DFT results

Ca3Pt7Si4 (C2/m, No. 12) by r²SCAN => absorption cross section per particle volume (C_abs/V) for a small sphere immersed in water, 400 to 700 nm 16 μm²/μm³, absorption cross section per particle volume (C_abs/V) for a small sphere immersed in water, 700 to 1350 nm 5.4 μm²/μm³
Cu2MnGe (P4/mmm) by r²SCAN => absorption cross section per particle volume (C_abs/V) for a small sphere immersed in water, 400 to 700 nm 16 μm²/μm³, absorption cross section per particle volume (C_abs/V) for a small sphere immersed in water, 700 to 1350 nm 4.2 μm²/μm³
RhCuAl2 (Cmme) by r²SCAN => absorption cross section per particle volume (C_abs/V) for a small sphere immersed in water, 400 to 700 nm 10 μm²/μm³, absorption cross section per particle volume (C_abs/V) for a small sphere immersed in water, 700 to 1350 nm 2.5 μm²/μm³
Au6Y2Zn (P-3m1, No. 164) by r²SCAN => absorption cross section per particle volume (C_abs/V) for a small sphere immersed in water, 400 to 700 nm 31 μm²/μm³, absorption cross section per particle volume (C_abs/V) for a small sphere immersed in water, 700 to 1350 nm 3.7 μm²/μm³
Hf6RhZn5 (Immm, No. 71) by r²SCAN => absorption cross section per particle volume (C_abs/V) for a small sphere immersed in water, 400 to 700 nm 15 μm²/μm³, absorption cross section per particle volume (C_abs/V) for a small sphere immersed in water, 700 to 1350 nm 4.5 μm²/μm³
Au3PtY4 (Pmm2, No. 25) by r²SCAN => absorption cross section per particle volume (C_abs/V) for a small sphere immersed in water, 400 to 700 nm 28 μm²/μm³, absorption cross section per particle volume (C_abs/V) for a small sphere immersed in water, 700 to 1350 nm 5.4 μm²/μm³
Ir2ScZn (P4/mmm, No. 123) by r²SCAN => absorption cross section per particle volume (C_abs/V) for a small sphere immersed in water, 400 to 700 nm 14 μm²/μm³, absorption cross section per particle volume (C_abs/V) for a small sphere immersed in water, 700 to 1350 nm 3.8 μm²/μm³
AlLa2Pd4Sn (P-3m1, No. 164) by r²SCAN => absorption cross section per particle volume (C_abs/V) for a small sphere immersed in water, 400 to 700 nm 23 μm²/μm³, absorption cross section per particle volume (C_abs/V) for a small sphere immersed in water, 700 to 1350 nm 7.3 μm²/μm³
Rb2CdGaSb2 (Ibam) by r2SCAN+rVV10 => absorption cross section per particle volume (C_abs/V) for a small sphere immersed in water, 400 to 700 nm 13 μm²/μm³, absorption cross section per particle volume (C_abs/V) for a small sphere immersed in water, 700 to 1350 nm 4.3 μm²/μm³
RhZnZr (Cmcm, No. 63) by r²SCAN => absorption cross section per particle volume (C_abs/V) for a small sphere immersed in water, 400 to 700 nm 14 μm²/μm³, absorption cross section per particle volume (C_abs/V) for a small sphere immersed in water, 700 to 1350 nm 6.2 μm²/μm³
Y9C4OI8 (Pmmn) by r2SCAN+rVV10 => absorption cross section per particle volume (C_abs/V) for a small sphere immersed in water, 400 to 700 nm 7.6 μm²/μm³, absorption cross section per particle volume (C_abs/V) for a small sphere immersed in water, 700 to 1350 nm 2.2 μm²/μm³
AcCdPd4 (F-43m, No. 216) by r²SCAN => absorption cross section per particle volume (C_abs/V) for a small sphere immersed in water, 400 to 700 nm 17 μm²/μm³, absorption cross section per particle volume (C_abs/V) for a small sphere immersed in water, 700 to 1350 nm 4.8 μm²/μm³
AgGa2PdSr (I-4m2, No. 119) by r²SCAN => absorption cross section per particle volume (C_abs/V) for a small sphere immersed in water, 400 to 700 nm 36 μm²/μm³, absorption cross section per particle volume (C_abs/V) for a small sphere immersed in water, 700 to 1350 nm 4.5 μm²/μm³
V3W (Immm, No. 71) by r²SCAN => absorption cross section per particle volume (C_abs/V) for a small sphere immersed in water, 400 to 700 nm 11 μm²/μm³, absorption cross section per particle volume (C_abs/V) for a small sphere immersed in water, 700 to 1350 nm 5.2 μm²/μm³
LaCuAu4Al2 (R-3m) by r²SCAN => absorption cross section per particle volume (C_abs/V) for a small sphere immersed in water, 400 to 700 nm 23 μm²/μm³, absorption cross section per particle volume (C_abs/V) for a small sphere immersed in water, 700 to 1350 nm 3.5 μm²/μm³
O5Sc6 (C2/m, No. 12) by r²SCAN => absorption cross section per particle volume (C_abs/V) for a small sphere immersed in water, 400 to 700 nm 43 μm²/μm³, absorption cross section per particle volume (C_abs/V) for a small sphere immersed in water, 700 to 1350 nm 3.6 μm²/μm³